| Compound | System | Method | Remark | Energy change from the stoichiometric interface (relative to O2 and N2 at 0 K, uncorrected) [eV per O replaced] |
|---|---|---|---|---|
| a shorted capacitor of polar (Pca21) Hf0.5Zr0.5O2 (111) between Ir(111) electrodes | 6 cation planes thick, ordered alloy, fcc Ir strained to fit the film, abrupt single-domain model, polarization counted from cubic fluorite, with 1/2 O removed and 1/2 N added for each outermost cation at its top interface, polarized away from the top interface | r²SCAN+rVV10 | not checked against measurements; includes any change in the interface's reconstruction | 2.65 |
| ferroelectric orthorhombic (Pca2_1) Hf<sub>0.5</sub>Zr<sub>0.5</sub>O<sub>2</sub>(111) sandwiched between short-circuited Pt(111) electrodes | 6 cation planes thick, ordered alloy, fcc Pt strained to fit the film, abrupt single-domain model, polarization counted from cubic fluorite, with 1/2 O removed and 1/2 N added for each outermost cation at its top interface, polarized away from the top interface | LDA on r²SCAN+rVV10 geometries | not checked against measurements; an energy is sensitive to the k-mesh; an electrode reconstructed in the reference capacitor; includes any change in the interface's reconstruction | 2.90 |
| ferroelectric Pca2_1 HfO<sub>2</sub>(001) film sandwiched between W(110) electrodes under short-circuit conditions | 8 cation planes thick, bcc W strained to fit the film, abrupt single-domain model, polarization counted from cubic fluorite, with 1/2 O removed and 1/2 N added for each outermost cation at its top interface, polarized away from the top interface | LDA on r²SCAN+rVV10 geometries | not checked against measurements; includes any change in the interface's reconstruction | 1.98 |
| ferroelectric Pca2_1 ZrO<sub>2</sub>(111) film sandwiched between Ru(0001) electrodes under short-circuit conditions | 6 cation planes thick, hcp Ru strained to fit the film, abrupt single-domain model, polarization counted from cubic fluorite, with 1/2 O removed and 1/2 N added for each outermost cation at its top interface, polarized toward the top interface | PBEsol on r²SCAN+rVV10 geometries | not checked against measurements; includes any change in the interface's reconstruction | 1.71 |